Computed values

1. HfSSe (space group P21/m), sheet, 2 layers: HSE06@PBE IP 6.31 eV
2. Ag1 I1 O4 (space group I4̄2m, #121), (1 1 0)-oriented surface, 3.7 Å film: HSE06@PBE IP 8.39 eV
3. low quartz (SiO₂), (0001)-oriented surface, 10.9 Å film: PBEsol+D3(BJ) IP 8.35 eV [observed: SiO2 (amorphous): ionisation energy 9.4 eV]
4. Al1 N4 Sc1 Y2 (space group R3m, #160), (112̄0)-oriented surface, 8.2 Å film: DFT-HSE06 IP 3.57 eV
5. Ga2AlSb3 (space group P3m1), (11-20) surface, 4.4 Å film: DFT-PBE IP 4.92 eV
6. C1 Si6 Sn1 (space group R3m, #160), (112̄0)-oriented surface, 3.7 Å film: PBEsol+SOC IP 4.74 eV
7. Hf1 Se4 Zr1 (space group P2₁/m, #11), 2D form, 2 layers: MS2 IP 5.72 eV
8. Hg2 S1 Se1 (space group P3m1, #156), (112̄0)-oriented surface, 8.5 Å film: DFT-PBEsol IP 5.60 eV